{"formula": "7 at.% F-doped silica glass (SiOF) modeled as Si36F8O68", "case": "reaction Si-F + HCl → Si-Cl + HF of one molecule with one Si-F bond, attack at Si bearing 1 F and 3 O, leaving F attached to 1 Si, at one 1.58 Å bond selected for a low-energy product", "xc": "r2SCAN on r2SCAN+rVV10 geometries", "remark": "not checked against measurements; the glass is a bond-switching model", "E(pre-reaction complex) − E(empty glass) − E(free molecule) [eV]": -0.19}
{"formula": "hydrogen-free a-SiOC containing 9 at.% carbon (Si42C10O64 cell)", "case": "reaction Si-C + H2O → Si-OH + H-C of one molecule with one Si-C bond, local geometry of one 1.94 Å bond selected for an energetically low transition state: target Si linked to 3 O and 1 C, outgoing C to 4 Si with back bonds at 106°, 110° and 114° to the reacting bond", "xc": "r2SCAN on r2SCAN+rVV10 geometries", "remark": "not checked against measurements; the glass is a bond-switching model", "E(pre-reaction complex) − E(empty glass) − E(free molecule) [eV]": -0.40}